Simulation summary

r2SCAN+rVV10 predicts that AlNaSe$_2$ (I4/mcm, tetragonal) (anion: Se) has an energy of hydrolysis to H2Se of -1.01 eV per H₂O.
HSE06+D3 predicts that Se$_2$W (P6$_3$/mmc, hexagonal) (anion: Se) has an energy of hydrolysis to H2Se of 1.04 eV per H₂O.